Calculated properties

Within r2SCAN+rVV10, single Pd atom on freestanding pristine monolayer 1T-SnS2 (where it lands) is found to have a Hirshfeld spin moment of Pd of 0.00 μB and a total spin moment M_tot of 0 μB.